Compound & Space group & System & Functional & Remark & Result \\
\hline
SrTiPd$_2$Al & I$\bar{4}$m2 & - & PBEsol+DMFT & - & largest long-lived d-shell local moment in the paramagnetic state 0.629 μ_B; maximum instantaneous local moment of a d shell 1.752 μ_B; m*/m$_{band}$ 1.341 \\
Al$_2$Rh & Pmmm & - & PBEsol+DMFT & - & largest long-lived d-shell local moment in the paramagnetic state 0.019 μ_B; maximum instantaneous local moment of a d shell 1.111 μ_B; m*/m$_{band}$ 1.047 \\
CdMnTe$_2$ & Pmm2 & - & PBEsol+DMFT & not the ground state & largest long-lived d-shell local moment in the paramagnetic state 4.830 μ_B; maximum instantaneous local moment of a d shell 4.848 μ_B \\
TaZrV2N4 & Pmm2 & - & PBEsol+DMFT & - & largest long-lived d-shell local moment in the paramagnetic state 0.401 μ_B; maximum instantaneous local moment of a d shell 1.734 μ_B; m*/m$_{band}$ 1.328 \\
Hf2Mo & Cmcm & +2% uniaxial strain along [010], other dimensions held & PBEsol+DMFT & - & largest long-lived d-shell local moment in the paramagnetic state 0.188 μ_B; maximum instantaneous local moment of a d shell 1.725 μ_B; m*/m$_{band}$ 1.070 \\
CaTiPt$_2$Ge & I$\bar{4}$m2 & - & PBEsol+DMFT & - & largest long-lived d-shell local moment in the paramagnetic state 0.191 μ_B; maximum instantaneous local moment of a d shell 1.623 μ_B; m*/m$_{band}$ 1.104 \\
La$_4$NiAl$_3$ & Pmm2 & constrained to the La$_4$NiGa$_3$ lattice & PBEsol+DMFT & - & largest long-lived d-shell local moment in the paramagnetic state 0.062 μ_B; maximum instantaneous local moment of a d shell 1.005 μ_B; m*/m$_{band}$ 1.034 \\
Ni6InSb & P-6m2 & on the lattice of Pd6InSb & PBEsol+DMFT & - & largest long-lived d-shell local moment in the paramagnetic state 0.318 μ_B; maximum instantaneous local moment of a d shell 1.026 μ_B; m*/m$_{band}$ 2.399 \\
TaMn$_3$S$_8$ & R$\bar{3}$m & - & PBEsol+DMFT & - & largest long-lived d-shell local moment in the paramagnetic state 2.935 μ_B; maximum instantaneous local moment of a d shell 3.212 μ_B \\
TiSiC2 & R3m & - & PBEsol+DMFT & - & largest long-lived d-shell local moment in the paramagnetic state 0.003 μ_B; maximum instantaneous local moment of a d shell 1.463 μ_B \\
Mo2Al & Fmmm & - & PBEsol+DMFT & - & largest long-lived d-shell local moment in the paramagnetic state 0.084 μ_B; maximum instantaneous local moment of a d shell 1.743 μ_B; m*/m$_{band}$ 1.106 \\
Hf$_3$TaRh$_2$ & P4/mmm & - & PBEsol+DMFT & - & largest long-lived d-shell local moment in the paramagnetic state 0.022 μ_B; maximum instantaneous local moment of a d shell 1.226 μ_B; m*/m$_{band}$ 1.026 \\